First-principles data

Task: estimate the r2SCAN result for GaAl3SbAs3 in P3m1.
Answer: heat of formation -0.46 eV/atom

Q: What does HSE06+D3(BJ) give for TiMoSSe3 in P3m1?
A: The heat of formation is -1.02 eV/atom.